According to HSE06+SOC, free carriers (electrons) in PdBa2F6 (space group Cmce) (remark: The electrons are so heavy that they may hop rather than move in bands, which the calculation assumes) has a Seebeck coefficient at 300 K (doping 1e+18 per cm³) of -790 μV/K, a Seebeck coefficient at 300 K (doping 1e+19 per cm³) of -592 μV/K, a Seebeck coefficient at 300 K (doping 1e+20 per cm³) of -393 μV/K and a Seebeck coefficient at 300 K (doping 1e+21 per cm³) of -191 μV/K.
At the HSE06+SOC level, free carriers (electrons) in ordered Hf0.5Zr0.5O2 (space group P-4m2) shows a highest power factor over relaxation time (with a coefficient of at least 100 microvolt per K, 300 K) of 4.8 ×10¹⁰ W/(m K² s).
According to r2SCAN+SOC, PtP2S6 (space group C2) (remark: The undoped crystal's own electrons and holes change the coefficient by 10 μV/K or more up to 10¹⁸ per cm³ at 900 K, and the second set's often at heavier doping and lower temperature too. Those values hang on the gap, and on giving electrons and holes the same relaxation time. r2SCAN usually makes a gap too narrow. HSE06 gives these bands a gap of 1.85 eV) has a undoped conductivity over relaxation time (best conducting, 600 K) of 6.8e-05 ×10¹⁸ per Ω m s, a undoped conductivity over relaxation time (best conducting, 900 K) of 0.0067 ×10¹⁸ per Ω m s, a undoped conductivity over relaxation time (second, 600 K) of 6.8e-05 ×10¹⁸ per Ω m s, a undoped conductivity over relaxation time (second, 900 K) of 0.0063 ×10¹⁸ per Ω m s, a undoped conductivity over relaxation time (third, 600 K) of 4.1e-05 ×10¹⁸ per Ω m s and a undoped conductivity over relaxation time (third, 900 K) of 0.0043 ×10¹⁸ per Ω m s.
According to r2SCAN+rVV10, InLiK2As2 (space group Cmce) has a vibrational free energy (50 K) of 27 meV/atom, a vibrational free energy (100 K) of 23 meV/atom, a vibrational free energy (200 K) of 1 meV/atom, a vibrational free energy (298 K) of -32 meV/atom, a vibrational free energy (600 K) of -177 meV/atom and a vibrational free energy (1000 K) of -428 meV/atom.